{"formula": "γ-TiAl(110) (Al termination) with an Al(CH3) adlayer", "case": "1.37 nm² of surface per periodic cell", "xc": "RPBE//rev-vdW-DF2", "remark": "not checked against measurements", "E_f per adsorbate at 0.7 nm⁻² (average, referenced to Al(s), CH4(g) and H2(g)) [eV]": -0.04, "E_f per adsorbate at 4.4 nm⁻² (average, referenced to Al(s), CH4(g) and H2(g)) [eV]": 0.07, "E_f per adsorbate at 5.8 nm⁻² (average, referenced to Al(s), CH4(g) and H2(g)) [eV]": 0.28, "E_f per adsorbate at 7.3 nm⁻² (average, referenced to Al(s), CH4(g) and H2(g)) [eV]": 0.45, "E_f per adsorbate at 8.8 nm⁻² (average, referenced to Al(s), CH4(g) and H2(g)) [eV]": 0.58, "E_f per adsorbate at 9.5 nm⁻² (average, referenced to Al(s), CH4(g) and H2(g)) [eV]": 0.74}
{"formula": "HBr(ads) on bare α-phase MoO3(010)", "case": "intact molecule, surface coverage 0.77 nm^-2", "xc": "RPBE-D3//r2SCAN+rVV10", "remark": "not checked against measurements", "electronic adsorption energy ΔE_ads, exothermic negative [eV]": -0.16}